First-principles data

At the ΔSCF r2SCAN level, 3C-SiC:OV⁰ [cap: 3 × Ge, strain (%): (+1, +1, +1.2)] shows a zero-phonon line of 1.048 eV.
At the PBE level, ClV⁺ in 3C-SiC at (+0.8, +0.8, 0)% strain shows a zero-phonon line of 0.9949 eV, a total Huang–Rhys factor S of 2.22 and a Stark dipole moment along z of -2.50 D.